Calculated properties

Compound, Case, Method, Remark, "Greatest depth of the He (below the host's highest atom, negative above it) [Å]", Closest approach of the projectile to any W atom [Å]
bare W(100), "one impact of a neutral 8 eV He atom, incident along the normal, on a line that passes 1.41 Å from W at the top and 1.74 Å from W at the top, slab at 0 K", r2SCAN molecular dynamics, "one trajectory, not a mean", 0.12, 1.43